DFT results

[r2SCAN on HSE06 geometries] monoclinic zirconia (P21/c), iron replacing zirconium (Fe_Zr), charge -1, spin 5/2, about C1 symmetry, nucleus: Fe with 6 O at 1.96 to 2.34 Å, part of the defect and with the most spin (remark: transition-metal guests' couplings missed their lab check; the orbital term is left out, and may be large): isotropic ⁵⁷Fe hyperfine coupling constant A_iso = -16.8 MHz, anisotropic ⁵⁷Fe hyperfine coupling constant b (A∥ = a + 2b) = 0.08 MHz
[r2SCAN on HSE06 geometries] wurtzite GaN (P63mc), Fe on Ga's site next to a vacancy of Ga, charge -2, spin 3, about C1 symmetry, nucleus: Fe with 4 N at 1.84 to 2.00 Å, part of the defect and with the most spin (remark: transition-metal guests' couplings missed their lab check; the orbital term is left out, and may be large): isotropic ⁵⁷Fe hyperfine coupling constant A_iso = -7.78 MHz, anisotropic ⁵⁷Fe hyperfine coupling constant b (A∥ = a + 2b) = -0.35 MHz
[DD-PBE0 on HSE06 geometries] α-alumina (R-3c), iron replacing aluminum (Fe_Al), charge -2, spin 3/2, about C3 symmetry, nucleus: Fe with 6 O at 2.02 to 2.29 Å, part of the defect and with the most spin (remark: transition-metal guests' couplings missed their lab check; the orbital term is left out, and may be large): isotropic ⁵⁷Fe hyperfine coupling constant A_iso = -19.2 MHz, anisotropic ⁵⁷Fe hyperfine coupling constant b (A∥ = a + 2b) = 1.92 MHz
[r2SCAN on HSE06 geometries] rutile tin dioxide (P42/mnm), iron replacing tin (Fe_Sn), charge +1, spin 3/2, about D2h symmetry, nucleus: Fe with 6 O at 1.90 to 1.93 Å, part of the defect and with the most spin (remark: transition-metal guests' couplings missed their lab check; the ground state is unsure; the orbital term is left out, and may be large): isotropic ⁵⁷Fe hyperfine coupling constant A_iso = -12.5 MHz, anisotropic ⁵⁷Fe hyperfine coupling constant b (A∥ = a + 2b) = 0.61 MHz
[PBEsol on HSE06 geometries] Si2N2O (Cmc21), Fe on Si's site, charge -1, spin 5/2, about C1 symmetry, nucleus: Fe with 1 O at 1.82 Å and 3 N at 1.89 to 1.91 Å, part of the defect and with the most spin (remark: transition-metal guests' couplings missed their lab check; the orbital term is left out, and may be large): isotropic ⁵⁷Fe hyperfine coupling constant A_iso = -12.6 MHz, anisotropic ⁵⁷Fe hyperfine coupling constant b (A∥ = a + 2b) = -0.19 MHz
[DD-PBE0 on HSE06 geometries] monoclinic hafnium oxide, iron replacing hafnium (Fe_Hf), charge -1, spin 5/2, about C1 symmetry, nucleus: Fe with 6 O at 1.96 to 2.30 Å, part of the defect and with the most spin (remark: transition-metal guests' couplings missed their lab check; the orbital term is left out, and may be large): isotropic ⁵⁷Fe hyperfine coupling constant A_iso = -20.9 MHz, anisotropic ⁵⁷Fe hyperfine coupling constant b (A∥ = a + 2b) = 0.10 MHz
[r2SCAN on HSE06 geometries] 4H-silicon carbide, iron replacing silicon (Fe_Si), 4H polytype, charge +1, spin 3/2, on the hexagonal site of Si, about C3v symmetry, nucleus: Fe with 4 C at 1.94 to 1.95 Å, part of the defect and with the most spin (remark: transition-metal guests' couplings missed their lab check; the ground state is unsure; the orbital term is left out, and may be large): isotropic ⁵⁷Fe hyperfine coupling constant A_iso = -4.13 MHz, anisotropic ⁵⁷Fe hyperfine coupling constant b (A∥ = a + 2b) = 3.46 MHz
[HSE06] rutile TiO2 (P42/mnm), Fe on Ti's site, charge +2, spin 2, about Cs symmetry, nucleus: Fe with 6 O at 1.76 to 1.91 Å, part of the defect and with the most spin (remark: transition-metal guests' couplings missed their lab check; the orbital term is left out, and may be large): isotropic ⁵⁷Fe hyperfine coupling constant A_iso = -12.2 MHz, anisotropic ⁵⁷Fe hyperfine coupling constant b (A∥ = a + 2b) = -0.88 MHz